When the (010) surface of Na2AuCoO4 (Amm2) (3.6 Å film) is calculated with HSE06 (remark: not the ground state), the electron affinity χ is 2.20 eV.

When a tetragonal F₄LiY(001) slab (No. 88) (10.7 Å film) is calculated with PBEsol, the electron affinity χ is 1.70 eV.

When a monoclinic CdPb₅S₆(010) slab (No. 12) (12.3 Å film) is calculated with r²SCAN, the electron affinity χ is 3.15 eV.

We ran vdW-DF-cx on a two-dimensional (2D) nanosheet of rhombohedral As₂STe₂ (No. 166) (2 layers) and found that its electron affinity χ is 4.15 eV.

When a monoclinic Cl₄HgK₂(010) slab (No. 12) (10.4 Å film) is calculated with HSE06, the electron affinity χ is 3.82 eV.

When a rhombohedral RbS₂Sc(112̄0) slab (No. 166) (11.4 Å film) is calculated with LDA, the electron affinity χ is 2.89 eV.

When As at the P position (As(P)) in a sheet of GeP (1 in 18) is calculated with r²SCAN, the electron affinity χ is 4.38 eV.

We ran PBEsol on the (010) surface of Na2ZrSe3 (C2/m) (6.0 Å film) and found that its electron affinity χ is 4.79 eV.